Simulation summary

With r²SCAN, we obtain for SiGe (space group F-43m) doped with Be to 1.5×10²¹ cm⁻³ (6.25% substitution of Ge) (ordered alloy phase, neutral dopant superlattice, r2SCAN cell parameters of the undoped host, -43m symmetry at the dopant) (remark: not checked against measurements) a mean Be nearest-neighbour bond length of 2.237 Å, a distance of Be from the ideal lattice position of 0.00 Å and an average distance from the original host atom to its nearest neighbors before substitution of 2.402 Å.